Simulation summary

[PET-OMat-S (machine-learned potential)] Zn₂HgCd₃Te₅Se (space group Cm): ΔEf = -0.4 eV atom⁻¹
[r²SCAN+rVV10] RuW₂N (space group P6̄m2): mean atomic volume = 12 A^3/atom